Simulation summary

ZrTiMoPd (#99) by PET-OMat-S (machine-learned potential) => B0 146 GPa
Ag2ScSbSe4 (#67) by PET-MAD-S 1.6 (machine-learned potential) => B0 67 GPa
K2PdNiH6 (#164) by GGA-PBEsol => B0 30 GPa
SrAg2S2 (I41/amd) by SevenNet-0 (machine-learned potential) => B0 36 GPa
ZrPtS3Se (#6) by rev-vdW-DF2 => B0 39 GPa
infinite-layer YNiO2 (P4/mmm) by HISS (remark: doubtful) => B0 176 GPa
FeCo4In5 (#123) by PET-OMat-S (machine-learned potential) => B0 103 GPa
Co2As (#139) by HSE => B0 213 GPa
Tl4CdHgS4 (#10) by GGA-PBEsol => B0 20 GPa
LiNiGa6 (#123) by r²SCAN => B0 71 GPa
LaAsS4 (#88) by r²SCAN => B0 63 GPa
Y2AuMg (#225), constrained to the Y2AuZn lattice by GGA-PBEsol => B0 90 GPa
BeHgZn2Se4 (#160) by GGA-PBEsol => B0 62 GPa
YRh2P2 (#129) by SevenNet-l3i5 (machine-learned potential) => B0 159 GPa
RaP2O6 (P-31m) by HSE => B0 152 GPa
La2LuScO6 (#187) by SevenNet-0 (machine-learned potential) => B0 112 GPa